Computed values

When the lanthanum cobalt silicide LaCoSi3 (I4mm) is calculated with r2SCAN, the unscreened plasma frequency ω_p from the r²SCAN functional is 3.84 eV, the electrical resistivity of a square nanowire 8 nm wide at 300 K (r2SCAN) is 44.0 uOhm cm, the phonon-limited electrical resistivity at 77 K from the Ziman formula is 2.77 uOhm cm, the τ_Drude (300 K, r2SCAN) is 12.0 fs, the r2SCAN relative temperature coefficient of the electron-phonon resistivity, d(ln ρ)/dT, at 300 K is 0.398 % per K and the ρ_max/ρ_min over crystal directions in r2SCAN is 1.22.
When defect chalcopyrite Al2CdTe4 is calculated with PBEsol, with HSE06's band energies, the μ(m*_DOS/m_0)^(3/2) for holes is 36 cm2/V·s and the ab-plane hole mobility μ_h for tetragonal, trigonal or hexagonal symmetry is 94 cm2/V·s.